Calculated properties

Within PBEsol, trigonal C₃HfMo₂ (space group P3̄m1) is found to have a bulk elastic modulus of 321 GPa.
trigonal As₂CaLaPd₂ (space group P3̄m1) was studied in r2SCAN+rVV10, where its enthalpy of formation equals -1.24 eV/atom.
Hf2ZrTiN2 (space group Amm2) was studied in HSE06 (remark: doubtful: it includes the strain energy of another functional's geometry), where its enthalpy of formation equals -1.30 eV/atom.
InAl4As2Sb3 (space group Cm) was studied in r2SCAN, where its V/N equals 27.6 Å^3/atom.